Computed values

The reaction Ge2H6(g) → GeH3* + GeH3* (dissociative adsorption) at two top atoms that surface each other across a trough (bare Si and bare Si) on Si(110) surface with its remaining dangling bonds terminated by H (surface cell area 1.25 nm²) was studied in ωB97M-V//r2SCAN+rVV10 (remark: not checked against measurements), where its overall reaction energy, from the separated reactants to the product equals -2.76 eV.

Within RPBE//rev-vdW-DF2, the reaction Al(acac)(CH3)2* → Al(acac)(CH3)* + CH3* on Rh(211) (acac: acetylacetonate) (remark: an earlier saddle may be higher; the reactant is unbound in this method, so this means little) is found to have a forward barrier E<sub>a</sub>,fwd, referenced to the adsorbed reactant of 0.05 eV.

Within r2SCAN-D4//ωB97X-D3(BJ), the gas-phase dissociative electron attachment e⁻ + CHFBr → CHBr⁻ + F (remark: not checked against measurements) is found to have an E<sub>th</sub> (thermochemical, 0 K) of 3.44 eV.

Within r2SCAN+rVV10, a free-standing (111) film of 5 cation layers cut from polar orthorhombic (Pca21) Hf0.5Zr0.5O2 (polar axis c, Hf and Zr in alternate planes, with 1 H2O taken up on each face and 1 × (H⁺ taken off on the positive face and H⁺ added on the negative face) per 45 Å² cell) (remark: not checked against measurements; sensitive to the arrangement of H; the k-mesh can miss a band edge) is found to have an ionization energy (IE) of the surface toward which the polarization points of 6.58 eV, a VBM depth below the vacuum level of the negative polar face of 5.90 eV, an EA (positive polar face) of 2.46 eV, an electron affinity of the negative polar surface of 1.78 eV and a theoretical energy band gap (counting any surface states) of 4.11 eV.

the gas-phase dissociative ionization e⁻ + CuCp(SMe2) → Cu(SMe2) + Cp⁺ + 2 e⁻ was studied in PBE0-D3(BJ)//ωB97X-D3(BJ) (remark: not checked against measurements), where its E<sub>th</sub> (thermochemical, 0 K) equals 11.53 eV.

wurtzite ZnO with Mg on 66.7% of the cation sites ((0001) film at +2% biaxial strain, one quasi-random Mg32Zn16O48 cell) was studied in r2SCAN+rVV10 (remark: not checked against measurements), where its lattice parameter a equals 3.322 Å and its cell parameter c equals 4.939 Å.

An S atom (bonded to H and C, and to Cu of the surface) of intact adsorbed BuSH on bare Cu(111) slab (surface concentration Γ = 1.14 nm⁻²) was studied in r2SCAN on r2SCAN+rVV10 geometries, where its Bader atomic charge q(S) in the electronic ground state equals 0.00 e, its Bader charge of S with the core hole (hole charge included) equals -0.13 e and its Bader electron gain ΔN of the adsorbate in response to core ionization (overestimates the transferred charge) equals 0.61.

Within r2SCAN+rVV10//rev-vdW-DF2, *Al(C<sub>2</sub>H<sub>5</sub>)Br<sub>2</sub> → *AlBr<sub>2</sub> + *C<sub>2</sub>H<sub>5</sub> on the Al-terminated (110) facet of Al<sub>3</sub>Ti (remark: this method puts whole depositions too far uphill) is found to have an energy of reaction with all species adsorbed separately of 0.31 eV.

the protonolysis reaction ScCl<sub>3</sub>(g) + CH<sub>3</sub>OH(g) → Sc(CH<sub>3</sub>O)Cl<sub>2</sub>(g) + HCl(g) was studied in PW6B95-D3(BJ)//ωB97X-D3(BJ) (remark: the same calculation in ωB97M-V missed its lab check on transition metals' reaction enthalpies), where its ΔH<sub>rxn</sub> at 298 K equals 10.8 kJ/mol.

The reaction Mo(CO)6 → Mo(CO)5* + CO on amorphous Si<sub>2</sub>N<sub>2</sub>O with surface coverages of 1.7 nm⁻² for NH<sub>2</sub>, 3.4 nm⁻² for OH and 3.4 nm⁻² for NH (1.18 nm² periodic slab, gas held at 10 Pa) was studied in transition-state theory on rev-vdW-DF2//r2SCAN+rVV10 (remark: this method missed its lab check on sticking probabilities; its edge-sharing tetrahedra may be unusually reactive; one patch of a glass that a learned potential made; the slab has a lower form), where its log10(r<sub>net</sub> / s⁻¹) per site at 150 °C, competing reactions neglected equals -9.1, its log10(r<sub>net</sub> / s⁻¹) per site at 250 °C, competing reactions neglected equals -7.4, its log10(r<sub>net</sub> / s⁻¹) per site at 350 °C, competing reactions neglected equals -6.1 and its log10(r<sub>net</sub> / s⁻¹) per site at 450 °C, competing reactions neglected equals -5.2.

MoF(ads) + H(ads) → Mo(ads) + HF(ads) on Si-terminated tetragonal MoSi<sub>2</sub>(112) was studied in harmonic transition-state theory on r2SCAN+rVV10//rev-vdW-DF2 (remark: the same calculation in rev-vdW-DF2 missed its lab check on barriers; the saddle is only one stage's, and another may be higher; DFT didn't follow the whole path), where its log10 of the forward reaction rate per site in s⁻¹ at unit coverages and 200 °C equals -10.2, its log10 of the forward reaction rate per site in s⁻¹ at unit coverages and 300 °C equals -6.0, its log10 of the forward reaction rate per site in s⁻¹ at unit coverages and 400 °C equals -3.1 and its lg(k<sub>rev</sub>/s⁻¹) at 300 °C, site-normalised, unit coverages equals 12.6.

Within r2SCAN+rVV10, a Si atom (in C2H7NSi; bonded to H and N, and to O of the surface) of the adsorbed product of the step O-SiH(NMe2)2* + H → O-SiH(NMe2)* + HNMe2 (earlier: SiH(NMe2)3 binds at O-H and loses NMe2 as HNMe2) on low-cristobalite SiO<sub>2</sub> (101) facet terminated by single silanols at 4.9/nm² (surface concentration Γ = 0.61 nm⁻²) (remark: the product may have lower forms) is found to have a d_Si-H of 1.49 Å, a d_Si-N of 1.75 Å, an adsorbate–substrate bond distance d(Si–O) of 1.63 Å and a height above the topmost non-hydrogen atom of the adsorbate-free surface of 1.6 Å.

Within r2SCAN+rVV10, in-layer W_int in 2H-WS<sub>2</sub> (free-standing monolayer, ε<sub>xx</sub> = ε<sub>yy</sub> = −2%) (remark: the same atoms are lower as another defect; such values missed their lab check) is found to have a (+/0) CTL above the VBM of 0.11 eV, a donor ionization energy (+/0) of 1.99 eV, a position of the +1/0 defect transition level relative to E<sub>vac</sub> of -5.75 eV, an acceptor ionization energy (0/−) of 2.31 eV, a (0/−) CTL below the CBM of -0.20 eV and a position of the 0/-1 defect transition level relative to E<sub>vac</sub> of -3.56 eV.

Within r2SCAN+rVV10, an unsupported ultrathin film of rutile-phase SnO<sub>2</sub> (P42/mnm) consisting of 6 cation planes parallel to (101) (HF coverage of 1 per 27 Å² on each side) (remark: the same calculation in HSE06 missed its lab check; sensitive to the arrangement of H; the k-mesh can miss a band edge) is found to have an IP (bulk VBM, average of both sides) of 8.40 eV.

Within TASK on r2SCAN geometries, InGaZnO4 (R3m) with Sb on 4% of the Ga sites (4.9×10²⁰ cm⁻³) (crystal with Ga and Zn in separate layers, periodic array of neutral dopants, at the undoped r2SCAN lattice, no spin-orbit coupling) (remark: not checked against measurements) is found to have a ΔE<sub>VBM</sub> (doped minus undoped, host cores aligned) of -0.001 eV, a valence-band-edge spectral weight after doping of 99 % and a fraction of the valence band edge state on antimony of 0.0 %.

Within r2SCAN on r2SCAN+rVV10 geometries, a Mo atom (in F6Mo; bonded to 6 F, and to N and Ta of the surface) of reacted MoF6 (split into F5Mo (on N and Ta) and F (on Ta)) on clean c-TaN(100) with a distorted structure (surface concentration Γ = 0.65 nm⁻²) (remark: the thin slab distorts; the surface is metastable, as it has a lower form; other products may be lower) is found to have a Bader atomic charge q(Mo) in the electronic ground state of 1.97 e, a Bader charge of Mo with the core hole (hole charge included) of 1.68 e and a Bader electron gain ΔN of the adsorbate in response to core ionization (overestimates the transferred charge) of 1.12.

[RuF₆]2− in water (octahedrally coordinated, triplet spin state) was studied in ωB97M-V/SMD//B3LYP-D4 with no outer waters, where its q<sub>IAO</sub>(Ru) equals 1.93 e, its IAO charge per coordinated F (avg.) equals -0.66 e and its spin population at the Ru center equals 1.70.

The reaction OH(surface) + HCl(g) → Cl(surface) + H2O(g) on β-Si<sub>3</sub>N<sub>4</sub>(0001) with 6.0 OH and 6.0 NH per nm², after replacing 6.0 OH per nm² by Cl (surface unit cell of 1.50 nm²) was studied in rev-vdW-DF2//r2SCAN+rVV10 (remark: not checked against measurements; the starting surface has a lower form), where its ΔE<sub>r</sub> averaged over coverage from 0 to this value equals 0.23 eV and its average reaction energy from 4.0 per nm² to this coverage equals 0.23 eV.

Within r2SCAN on r2SCAN+rVV10 geometries, one HCl molecule in SiOCN (amorphous, 11 at% H, model formula Si<sub>40</sub>O<sub>40</sub>N<sub>18</sub>C<sub>10</sub>H<sub>14</sub>) (at the limiting aperture of a single model cell, centered 1.96 Å from the closest atom of the undeformed glass, with a nearest contact of 2.07 Å from diffusant H to network O) (remark: not checked against measurements; the glass is a bond-switching model; for the intact gas, which may also react with the glass) is found to have a percolation barrier for permeation through the glass, measured from the free gas of 0.47 eV and an activation energy for diffusion, from the most stable site to the top of the easiest path through the glass of 0.84 eV.

the silicon nitride wet-etch step in which aqueous HF with HCl breaks the Si-N bond of the model cluster Si(NH<sub>2</sub>)<sub>2</sub>(OH)-NHSiH<sub>3</sub> (associative mechanism, 3 additional explicit waters, preformed etchant complex at 1 mol/L) was studied in ωB97M-V/SMD//B3LYP-D4 (remark: this method missed its lab check), where its ΔG for forming the fourth intermediate, an adduct, from the isolated reactants at 25 °C equals -134.2 kJ/mol, its relative free energy ΔG of the Si–N bond-breaking transition state TS5 at 25 °C (separated reactants taken as zero) equals -109.4 kJ/mol and its Gibbs energy ΔG of the post-reactive complex relative to the reactants at infinite separation (25 °C) equals -145.4 kJ/mol.

A Zn atom (bonded to 4 O; 2.42 Å from the defect) at interstitial H (charge -1; as H on metal; nearest metals Zn at 1.6 Å, Zn at 1.9 Å, Zn at 2.4 Å, Zn at 2.4 Å and Zn at 2.9 Å) in amorphous InZnO_x (In/Zn = 1/5) was studied in HSE06 on r2SCAN geometries (remark: such values missed their lab check; a learned potential made the glass; usually not the lowest form at this charge), where its ⁶⁷Zn quadrupolar coupling constant C_Q equals -17.0 MHz.

An O atom (neighbours Ga at 1.85 Å (which has 4 O), In at 2.05 Å (5 O), Zn at 2.09 Å (5 O); 2.68 Å from the defect) at an O vacancy (charge +2; the missing O was bonded to 1 In, 1 Ga and 1 Zn; nearest metals Ga at 2.3 Å, In at 2.5 Å, Zn at 2.7 Å, Ga at 2.7 Å and Ga at 3.2 Å) in amorphous InGaZnO<sub>4</sub> was studied in HSE06 on r2SCAN geometries (remark: such values missed their lab check; a learned potential made the glass), where its ¹⁷O NMR quadrupolar coupling parameter C_Q equals 6.17 MHz and its η<sub>Q</sub> equals 0.42.

Within a collision-limit estimate on PBE0-D3(BJ), the gas-phase reaction MoCl(OiPr)4 → Mo(OiPr)4 + Cl (remark: not checked against measurements; a ground state's spin is unsure) is found to have a log10 of the upper limit to the high-pressure-limit rate constant (s⁻¹) at 200 °C of -19.2, a log10 of the upper limit to the high-pressure-limit rate constant (s⁻¹) at 300 °C of -12.8 and a log10 of the upper limit to the high-pressure-limit rate constant (s⁻¹) at 400 °C of -8.4.

In on Si's site in 4H-SiC (P63mc) (4H polytype, hexagonal (h) Si site, charge -1, no free-carrier scattering, averaged over directions) was studied in HSE06 (partly with r2SCAN force constants) + T-matrix and Boltzmann transport (remark: the same calculation in r2SCAN missed its lab check on dopants that give free carriers; the defect's scattering is probably a little low; from a small supercell, whose images affect the defect strongly), where its critical defect concentration for a 10% drop in κ<sub>L</sub> at 300 K equals 1.1e+18 cm⁻³ and its critical defect concentration for a 50% drop in κ<sub>L</sub> at 300 K equals 4.1e+19 cm⁻³.